At the optB86b-vdW on r²SCAN geometries level, La on Ru's site in RuSi [Pm-3m] (remark: not checked against measurements) shows a La impurity formation energy, referenced to bulk La and bulk Ru of 5.40 eV.
At the r²SCAN+rVV10 on r²SCAN geometries level, an extra Ir atom in amorphous La2O3 (charge 0, mean over cells' lowest sites) (remark: not checked against measurements; a learned potential made the glass; charge or spin leaves the guest in some cells; the glass settled further in some cells) shows a solution energy with respect to elemental bulk Ir of 2.04 eV and a solution energy relative to a free iridium atom of -5.53 eV.